At the optB88-vdW//rev-vdW-DF2 level, the elementary step CH3CH2I* → C2H5* + I* on F-covered Mo(110) with 10.7 preadsorbed F atoms per nm² (supercell area of 1.12 nm²) (remark: the same calculation in rev-vdW-DF2 missed its lab check on clean surfaces' barriers; the layer has a lower arrangement that the search missed; the layer rearranges into a higher form than its reference, and a lower one may exist; further bonds break past the saddle) shows an activation barrier relative to the adsorbed reactant of 0.25 eV and a change in apparent activation energy relative to the clean surface, both measured from the gas phase of 0.33 eV. At the r²SCAN+rVV10//rev-vdW-DF2 level, the reaction N2H4* → NH2NH* + H* on Ru(0001) precovered with 1.3 dmbd per nm² (1.59 nm² cell, dmbd: 2,3-dimethylbutadiene) (remark: the same calculation in rev-vdW-DF2 missed its lab check on clean surfaces' barriers) shows an activation barrier relative to the adsorbed reactant of 0.93 eV and an activation energy of the reverse reaction from the separately adsorbed products of 1.71 eV. According to r²SCAN+rVV10//rev-vdW-DF2, the Ir(100) surface reaction cyclo[CH2CH2CHCHCH]* → HCp* + H* (HCp = cyclopentadiene) (remark: the same calculation in rev-vdW-DF2 missed its lab check) has an activation barrier relative to the adsorbed reactant of 0.10 eV. At the RPBE//rev-vdW-DF2 level, the elementary step *Al(Me-amd)Cl2 → *Al(Me-amd)Cl + *Cl on RuAl(110) (Al/Ru-terminated) (Me-amd: N,N'-dimethylacetamidinate) shows an activation barrier relative to the adsorbed reactant of 0.13 eV and an energy of the activated complex relative to the reactant in the gas phase of -0.01 eV.